Calculated properties

- C17H14O6 (P-1, No. 2): r²SCAN+rVV10 mean Bader effective charge QB of C 0.29 e, mean Bader effective charge QB of H 0.15 e, mean Bader effective charge QB of O -1.19 e
- SmBrClF (R3m, No. 160): r²SCAN+rVV10 shifted to the HSE06 gap refractive index in the long-wavelength limit 1.85, ε∞ 3.42, refractive index n (λ = 589 nm) 1.88, static electronic birefringence 0.029, birefringence at 589 nm 0.031, Vd 36